Calculated properties

Ru$_{2}$Co$_{2}$NiAl$_{5}$ (space group Amm2, no. 38) / MACE-MPA-0 (machine-learned potential) / bulk modulus 189 GPa
TlIn$_{3}$ZrTe$_{4}$ (space group P$\bar{1}$, no. 2) / MACE-MPA-0 (machine-learned potential) / bulk modulus 17 GPa
MoNiAs (space group P$\bar{6}$2m, no. 189) / DFT (PBEsol) / bulk modulus 232 GPa
KInF$_{3}$ (space group R$\bar{3}$, no. 148) / vdW-DF / bulk modulus 30 GPa